First-principles data

1. Au3Sb2 in No. 15: r²SCAN 5d orbital population per Au atom (occupied states) 9.7, Au 5d-band center vs. E_F (occupied states) -4.68 eV, 5s orbital population per Sb atom (occupied states) 1.8, Sb 5s-band center vs. E_F (occupied states) -9.41 eV, 5p orbital population per Sb atom (occupied states) 3.4, Sb 5p-band center vs. E_F (occupied states) -3.37 eV